DFT results

PBEsol run on L21 ScPd₂In, (110) surface, 6.9 Å thick layer finished: work function = 4.2 eV
HISS run on AlSnO₃ in P3̄1m, trigonal, (112̄0) surface, 7.5 Å thick layer (remark: doubtful: a missing or small moment may come from starting with too little spin, or none) finished: work function = 3.8 eV
LDA run on YTi₂Co₂ in I4/mmm, tetragonal, (100) surface, 12.3 Å thick layer finished: work function = 3.3 eV
rMS-RPBEl run on ScHfTe₄ in P2/m, monoclinic, two-dimensional (2D) nanosheet, 2-layer-thick film finished: work function = 5.4 eV
r2SCAN run on HfTa₅Mo₄ in P4/mmm, tetragonal, (110) surface, 9.1 Å thick layer finished: work function = 4.6 eV
optB88-vdW run on Sc₂HfZn₆ in P6/mmm, hexagonal, (101̄0) surface, 12.9 Å thick layer finished: work function = 4.3 eV
r2SCAN run on MgY2Sc in P4/mmm, (110) surface, 5.0 Å film finished: work function = 3.0 eV
r2SCAN run on InSb2Te4 in R-3m, sheet, 1 layer finished: work function = 4.6 eV
LDA run on Pd₅Ni in P4/mmm, tetragonal, (101) surface, 10.6 Å thick layer finished: work function = 5.2 eV
PBEsol run on Sr₂Ag₆Sn, (101̄0)-oriented film, ~10 Å thick, indexed on the ordered crystal's axes, outermost Ag replaced by Au finished: work function = 3.1 eV
HSE06 run on Zr₅TaZn₄ in P4/mmm, tetragonal, (110) surface, 7.1 Å thick layer finished: work function = 4.1 eV
PBEsol run on NbMo₄ in I4/m, tetragonal, (100) surface, 10.6 Å thick layer finished: work function = 4.3 eV
PBEsol+SOC run on Ce₂Br₅ in P2₁/m, monoclinic, (001) surface, 13.4 Å thick layer finished: work function = 4.1 eV
HSE06 run on In₃BiSe in P2₁/m, monoclinic, (100) surface, 6.5 Å thick layer finished: work function = 4.2 eV
r2SCAN run on MgLaAu₄Zn₂ in R3̄m, rhombohedral, (101̄0) surface, 5.1 Å thick layer finished: work function = 3.7 eV
HSEsol+SOC run on Ba3Pd3Cu, (001) film, about 15 Å thick (on the ordered crystal's own axes), with Pt for the outermost Pd finished: work function = 2.4 eV